[TASK] •N≡Ga3 dangling bond with an added F, near the interface of SiO2 on polar-face GaN, SiO2/GaN interface 2, nitrogen-polar (000-1) orientation of the GaN, 1.0 Å into the GaN (remark: one site in one model; a lower structure may be missing; the passivant doesn't stay bonded at the defect; the defect moves or rebonds away from this site; the same calculation in HSE06 missed its lab check): (0/-1) charge transition level above the VBM of GaN = 1.27 eV, (-1/-2) charge transition level above the VBM of GaN = 1.79 eV